## non-crystalline GeS$_{2}$, reaction S-S + HCl → S-Cl + H-S of one molecule with one S-S bond, at one typical 2.06 Å bond, attacked S bonded to 1 S and 1 Ge, leaving S bonded to 1 S and 1 Ge at 94° to the bond
r²SCAN on r²SCAN+rVV10 geometries results
remark: not checked against measurements; a learned potential made the glass
energy of the pre-reaction complex relative to the gas-phase molecule and the bare glass: -0.14 eV

## Si-rich hydrogenated amorphous silicon nitride (a-SiN:H, 13 at.% H, Si$_{52}$N$_{56}$H$_{16}$ supercell), reaction Si-H + HBr → Si-Br + H2 of one molecule with one Si-H bond, one representative 1.49 Å bond, attacked Si coordinated by 2 H and 2 N, leaving H by 1 Si
PBE0-D3(BJ) on r²SCAN+rVV10 geometries results
remark: not checked against measurements; the glass is a bond-switching model
energy of the pre-reaction complex relative to the gas-phase molecule and the bare glass: 0.81 eV